DFT results

Q: What does DFT (r2SCAN) give for MgPt2Zn2Ga2 in R-3m, #166?
A: The EFG V_zz (Pt) is 11.0 ×10²¹ V/m² and the quadrupole asymmetry parameter for platinum is 0.00.

Task: estimate the r2SCAN+rVV10 shifted to the HSE06 gap result for TlTcBr6 in C2/m, #12.
Answer: optical absorption coefficient for vertical transitions at a wavelength of 589 nm 17 per μm